DFT results

Li3SbTe3 (space group P213, cubic)
functional: r2SCAN+D4
shear modulus of elasticity: 4 GPa
Young's modulus E: 11 GPa

dysprosium aluminum carbide DyAl3C3 (space group Pbca, orthorhombic)
functional: r2SCAN+rVV10
E_form: -0.5 eV atom⁻¹

Hf3AlC2 MAX phase (space group P63/mmc, hexagonal)
functional: r2SCAN
volume per atom: 15 Å3/atom

bismuth oxide BiO2 (space group P2/c, monoclinic)
functional: r2SCAN
E_form: -1.1 eV atom⁻¹

Lu3TiO6 (space group R-3)
functional: r2SCAN+U
theoretical smallest valence-to-conduction band separation at the same k-point: 1.68 eV
theoretical Eg^SOC: 1.62 eV

TlIn6Al8IrO24 (space group P-3m1, trigonal)
functional: r2SCANh
volume per atom: 11 Å3/atom

intermetallic TaRe24Al4 (space group I-43m, cubic), NSP calculation
functional: r2SCAN
volume per atom: 15 Å3/atom

molybdenum gallium boride Mo2GaB2 (space group Pmmn, orthorhombic)
functional: PBEsol
K0: 257 GPa

intermetallic TiNi2Pt (space group P4/mmm, tetragonal)
functional: r2SCAN
magnetization M: 0.0 μ_B/atom

MgZnAlO2(BO3) (space group P2/m, monoclinic)
functional: r2SCAN
theoretical smallest valence-to-conduction band separation at the same k-point: 5.13 eV

ScAs2I9 (space group P1), Ge on As's site
functional: r2SCAN+rVV10, against HSE06's band edges
defect acceptor level above the valence band edge: 0.90 eV
depth of the deepest CTL from the closest band edge: 0.90 eV
acceptor-related emission peak energy: 1.54 eV
classical energy barrier to non-radiative capture at the defect: 1.67 eV

CuMoO3 (space group P-1)
functional: r2SCAN+U
volumetric mass density: 6.02 g cm⁻³
E_compound − E_competing phases: 83 meV/atom

Be7P3ON9 (space group Pmm2, orthorhombic)
functional: r2SCAN+rVV10
volume per atom: 8 Å3/atom

Bi3GeVMoO12 (space group Fdd2, orthorhombic)
functional: HSE06
theoretical smallest valence-to-conduction band separation at the same k-point: 3.97 eV

zinc beryllium oxide ZnBe2O3 (space group Fdd2, orthorhombic)
functional: HSE06
theoretical Eg: 5.6 eV

gadolinium lutetium titanium oxide Gd3LuTi4O14 (space group C2, monoclinic)
functional: r2SCAN
volume per atom: 12 Å3/atom